{"formula": "CsVCl6", "sg": "C2/m", "xc": "HSE", "min. NN distance for V [Å]": 2.224}